| compound | symmetry | method | energy of mixing from Ca3Hg2As4 and Ca3Hg2P4 in the C2/m structure [meV/atom] |
|---|---|---|---|
| Ca3Hg2As2P2 | Cm | hybrid DFT (HSE06) | 8.166 |